With SCAN, we obtain for trigonal SnGa2Al3La3O14 (P321) (remark: doubtful: it includes the strain energy of another functional's geometry) a mixing energy relative to La3Ga5SnO14 and La3Al5SnO14 in the P321 structure of 6.997 meV atom⁻¹.